Calculated properties

Within PET-OMAD-S+D3(BJ) (machine-learned potential), orthorhombic ordered InP0.25As0.75 [Cmm2] (under biaxial strain of +3.6% in the (100) plane, other dimensions fixed) is found to have an energy relative to the unstrained structure of 28.25 meV per atom and a half-trace of the in-plane stress tensor (compression negative) of 4.368 GPa. wurtzite CdSe [P6_3mc] (uniaxial strain ∥ [0001]: +2%, transverse dimensions constant) was studied in PBEsol, where its energy relative to the unstrained structure equals 2.611 meV per atom and its uniaxial tensile stress (negative in compression) equals 1.643 GPa. tetragonal Sr2NiMoO6 [I4/m] (uniaxial [100] strain of +3%) was studied in PET-OMat-S (machine-learned potential), where its energy relative to the unstrained structure equals 5.805 meV per atom and its uniaxial tensile stress (negative in compression) equals 4.895 GPa. rhombohedral Li2TaNbO6 [R-3] ((0001) biaxial strain, ε = +1.5%) was studied in PBE, where its energy relative to the unstrained structure equals 3.292 meV per atom and its half-trace of the in-plane stress tensor (compression negative) equals 3.498 GPa. trigonal ZrPCl [P3m1] (under biaxial strain of +1.6% in the (0001) plane, other dimensions fixed) was studied in PET-OMat-S+D3(BJ) (machine-learned potential), where its energy relative to the unstrained structure equals 4.937 meV per atom and its half-trace of the in-plane stress tensor (compression negative) equals 1.977 GPa. tetragonal ordered InP0.5As0.5 [P-4m2] (under biaxial strain of +2% in the (110) plane, other dimensions fixed) was studied in PBE, where its energy relative to the unstrained structure equals 7.766 meV per atom and its half-trace of the in-plane stress tensor (compression negative) equals 2.148 GPa. hexagonal AlCu [P-6m2] ((0001) biaxial strain, ε = +2.4%) was studied in EAM (force field) (remark: doubtful: it relaxed to a cell whose proportions differ from the given one's by over 8%), where its energy relative to the unstrained structure equals 7.659 meV per atom and its half-trace of the in-plane stress tensor (compression negative) equals 3.527 GPa. tetragonal Nd2SbO2 [I4/mmm] ((110) biaxial strain, ε = -1%) was studied in PET-OMat-S (machine-learned potential), where its energy relative to the unstrained structure equals 1.923 meV per atom and its half-trace of the in-plane stress tensor (compression negative) equals -1.405 GPa. tetragonal BaCaTi2O6 [P4/mmm] (under biaxial strain of +2.4% in the (110) plane, other dimensions fixed) was studied in rigid-ion Morse (force field), where its energy relative to the unstrained structure equals 16.50 meV per atom and its half-trace of the in-plane stress tensor (compression negative) equals 8.586 GPa. tetragonal TiMo5 [P4/mmm] (uniaxial strain ∥ [100]: +2%, transverse dimensions constant) was studied in PBE, where its energy relative to the unstrained structure equals 6.804 meV per atom and its uniaxial tensile stress (negative in compression) equals 7.468 GPa. Within PET-OMat-S (machine-learned potential), rhombohedral ordered In1.5Ga0.5O3 [R3] ((0001) biaxial strain, ε = -0.75%) is found to have an energy relative to the unstrained structure of 1.278 meV per atom and a half-trace of the in-plane stress tensor (compression negative) of -2.286 GPa. Within PBE+D4, trigonal ordered InSe0.5S0.5 [P-3m1] ((0001) biaxial strain, ε = -4.5%) is found to have an energy relative to the unstrained structure of 32.05 meV per atom and a half-trace of the in-plane stress tensor (compression negative) of -4.435 GPa. orthorhombic TiSiO4 [Pmma] (under biaxial strain of +2.25% in the (001) plane, other dimensions fixed) was studied in PET-OMat-S (machine-learned potential), where its energy relative to the unstrained structure equals 14.78 meV per atom and its half-trace of the in-plane stress tensor (compression negative) equals 4.836 GPa. trigonal Li2ZrN2 [P-3m1] (uniaxial [11-20] strain of -1.5%) was studied in PBEsol, where its energy relative to the unstrained structure equals 2.580 meV per atom and its uniaxial tensile stress (negative in compression) equals -5.272 GPa. Within PET-MAD-S 1.6 (machine-learned potential), Li2NbBiO6 [R-3] (-1% biaxial strain in the (11-20) plane) is found to have an energy relative to the unstrained structure of 2.026 meV per atom and a half-trace of the in-plane stress tensor (compression negative) of -2.942 GPa. Within GFN1-xTB (tight binding), rhombohedral Pb5SSe2Te2 [R3m] ((0001) biaxial strain, ε = +2.4%) is found to have an energy relative to the unstrained structure of 7.072 meV per atom and a half-trace of the in-plane stress tensor (compression negative) of 1.793 GPa. Within PBE, orthorhombic SrSnO3 [Imma] ((001) biaxial strain, ε = +1.5%) is found to have an energy relative to the unstrained structure of 4.567 meV per atom and a half-trace of the in-plane stress tensor (compression negative) of 3.623 GPa. Within rSCAN, a 2D sheet of PbGeCTe (under an in-plane biaxial strain of +2%) (remark: doubtful) is found to have an energy relative to the unstrained structure of 13.41 meV per atom. Within r²SCAN, antifluorite Li2O ((111) biaxial strain, ε = +1.6%) is found to have an energy relative to the unstrained structure of 2.389 meV per atom and a half-trace of the in-plane stress tensor (compression negative) of 2.983 GPa. monoclinic ordered RuCl1.5Br1.5 [Pm] ((001) biaxial strain, ε = +0.5%) was studied in PBE+D3(BJ), where its energy relative to the unstrained structure equals 0.320 meV per atom and its half-trace of the in-plane stress tensor (compression negative) equals 0.286 GPa. orthorhombic ordered Ge0.5Si0.5O2 [Cmmm] ((001) biaxial strain, ε = +1.5%) was studied in PBEsol, where its energy relative to the unstrained structure equals 4.666 meV per atom and its half-trace of the in-plane stress tensor (compression negative) equals 6.050 GPa. Within PET-MAD-S 1.6 (machine-learned potential), cubic ordered Ti0.5Hf0.5O2 [F-43m] (under biaxial strain of +1% in the (001) plane, other dimensions fixed) is found to have an energy relative to the unstrained structure of 2.846 meV per atom and a half-trace of the in-plane stress tensor (compression negative) of 1.666 GPa. orthorhombic GeSi5 [Imm2] (uniaxial [001] strain of +3%) was studied in PBEsol, where its energy relative to the unstrained structure equals 6.775 meV per atom and its uniaxial tensile stress (negative in compression) equals 3.614 GPa. ZnTe ((110) biaxial strain, ε = +1%) was studied in bond-order (force field), where its energy relative to the unstrained structure equals 1.558 meV per atom and its half-trace of the in-plane stress tensor (compression negative) equals 0.900 GPa. Within PBEsol, tetragonal PbTiO3 [P4mm] (+2.4% biaxial strain in the (100) plane) is found to have an energy relative to the unstrained structure of 5.885 meV per atom and a half-trace of the in-plane stress tensor (compression negative) of 3.223 GPa. orthorhombic HfPtGe2 [Pmn2_1] ((001) biaxial strain, ε = -1%) was studied in PET-OMAD-S (machine-learned potential), where its energy relative to the unstrained structure equals 1.600 meV per atom and its half-trace of the in-plane stress tensor (compression negative) equals -1.488 GPa. Within r²SCAN, LaAgSb2 [P4/nmm] (+2.4% biaxial strain in the (100) plane) (remark: doubtful) is found to have an energy relative to the unstrained structure of 10.24 meV per atom. hexagonal ZrTaN2 [P-6m2] (uniaxial [11-20] strain of -2.25%) was studied in PET-MAD-S 1.6 (machine-learned potential), where its energy relative to the unstrained structure equals 8.293 meV per atom and its uniaxial tensile stress (negative in compression) equals -10.74 GPa. Within PET-MAD-S 1.6 (machine-learned potential), alpha-rhombohedral B (uniaxial [1-100] strain of +1.5%) is found to have an energy relative to the unstrained structure of 2.051 meV per atom and a uniaxial tensile stress (negative in compression) of 6.059 GPa. hexagonal NbSiC2 [P6_3mc] (uniaxial [11-20] strain of -2.4%) was studied in PET-OMat-S (machine-learned potential), where its energy relative to the unstrained structure equals 6.122 meV per atom and its uniaxial tensile stress (negative in compression) equals -6.736 GPa. Within PET-OMat-S+D3(BJ) (machine-learned potential), CdZnO2 [P3m1] (+2% uniaxial strain along [0001], other dimensions held) is found to have an energy relative to the unstrained structure of 3.425 meV per atom and a uniaxial tensile stress (negative in compression) of 3.797 GPa. Within PBEsol, rhombohedral NaAgClBr [R3m] ((0001) biaxial strain, ε = +3%) is found to have an energy relative to the unstrained structure of 5.006 meV per atom and a half-trace of the in-plane stress tensor (compression negative) of 1.221 GPa.